Crystal  Space group  Case  Theory  Result
RbKMgSnS4  I222  Li-on-Mg substitution (LiMg)  r2SCAN, against HSE06's band edges  E_A − E_V of the dopant 1.18 eV; depth of the defect's deepest level from the nearer band edge 1.18 eV
LiBC7  Pmmm  -  r2SCAN meta-GGA  atomic volume 9.4 Å^3/atom
(100)-oriented chopinite Mg3(PO4)2 surface  -  -  r2SCAN meta-GGA  surface energy 0.66 J/m^2
AlVO3  R-3  (0001) surface  r2SCAN meta-GGA  surface energy 1.87 J/m^2
B3CN3  Cc  -  r2SCAN meta-GGA  mass density 2.20 g/cc; decomposition energy ΔE_d (compound minus competing phases) 39 meV per atom; crystal binding energy relative to isolated atoms 6.94 eV atom⁻¹
(001)-oriented TiTa2Bi surface  P4/nmm  slab: large  RPBE  ΔE_H (RPBE) 0.77 eV
Sc4Sn3O12  P-1  -  HSE06 hybrid DFT  atomic volume 11.6 Å^3/atom
MnBe2P2  P-3m1  -  r2SCAN meta-GGA  elastic shear modulus 58 GPa; elastic modulus (E) 144 GPa
La7Rh6  P63/m  -  r2SCAN meta-GGA  formation enthalpy -0.77 eV atom⁻¹
L12 HfAl3  -  -  r2SCAN meta-GGA  atomic volume 16.8 Å^3/atom
Li2MgZnSb2  P-4m2  -  r2SCAN+rVV10  elastic shear modulus 30 GPa; elastic modulus (E) 74 GPa
Ni4FeO5  I4/m  -  r2SCAN meta-GGA  atomic volume 9.2 Å^3/atom